First-principles data

According to DFT (PBE), SnSiGe2S8 (C2) has a hole effective mass (harmonic mean over directions) of 0.900 m_e and a ΔE_mix vs. C2 SiGe3S8 and C2 Sn3SiS8 of 2.839 meV atom⁻¹.

According to PBE+D3(BJ), ordered Rb0.5K0.5H (R-3m) (remark: doubtful) has a hole effective mass (harmonic mean over directions) of 1.036 m_e.

According to DFT (PBEsol), ordered AlSb0.5P0.5 (P-4m2) has a hole effective mass (harmonic mean over directions) of 0.236 m_e, a largest normal-mode wavenumber at the simulation cell's Brillouin-zone center of 385.2 cm^-1 and a ΔE_mix vs. F-43m AlSb and F-43m AlP of 66.93 meV atom⁻¹.

According to DFT (PBE), Al5GaAs4Sb2 (Cm) (remark: doubtful) has a hole effective mass (harmonic mean over directions) of 0.176 m_e.

According to LAK, RbKSn8P6O24 (R3) has a hole effective mass (harmonic mean over directions) of 2.089 m_e and a ΔE_mix vs. R3c KSn4P3O12 and R3c RbSn4P3O12 of -0.041 meV atom⁻¹.

At the r2SCAN meta-GGA level, a sheet of 2H-WSSe (P63mc) (3 layers) shows a hole effective mass (harmonic mean over directions) of 1.109 m_e.

According to PBEsol+D3, Al2Ga4P3As3 (P1) has a hole effective mass (harmonic mean over directions) of 0.194 m_e.

At the r2SCAN meta-GGA level, GaAl4P4As (R3m) shows a hole effective mass (harmonic mean over directions) of 0.346 m_e.